Computed values

1. gaseous GeF2(OH), name: difluoro(hydroxo)germanium: ωB97M-V without VV10//ωB97X-D3(BJ) permanent dipole moment (PDM) 2.88 D
2. gaseous WO2(SiH2Cl)Cl: ωB97X-D3(BJ) electric dipole magnitude 1.74 D
3. an isolated pair of neutral Sc and Zn atoms, lowest electronic state found, positive if the Zn end is positive: scalar-relativistic r2SCAN dipole at 1.1 Å internuclear separation -6.04 D, dipole at 1.2 Å internuclear separation -6.05 D, dipole at 1.3 Å internuclear separation -4.98 D, dipole at 1.4 Å internuclear separation -3.64 D, dipole at 1.5 Å internuclear separation -2.50 D, dipole at 1.6 Å internuclear separation -1.41 D
4. gaseous CuCp(OH), name: (cyclopentadienyl)(hydroxo)copper: ωB97M-V without VV10//ωB97X-D3(BJ) permanent dipole moment (PDM) 2.52 D